O interstitial near the amorphous ZrO2/amorphous Al2O3 interface, 2.6 Å into the amorphous Al2O3 from interface 2, bonded to 2 Al + 1 O at charge +2, bonded to 3 Al at charge -2 | r2SCAN meta-GGA (remark: one site in one model; the defect moves or rebonds away from this site; not converged with the cell's size; its depth differs with its charge; the same calculation in HSE06 missed its lab check) | Et − Ev (0/-2), a-ZrO2: 1.14 eV
defect complex of an oxygen vacancy and an added hydrogen atom near the a-ZrO2/a-SiO2 heterointerface, 0.3 Å into the amorphous ZrO2 from interface 1 | HSE06 hybrid DFT (remark: one site in one model; a metastable level; includes a wider rearrangement of the stack; its depth differs with its charge; this method missed its lab check) | Et − Ev (0/-1), a-ZrO2: 3.43 eV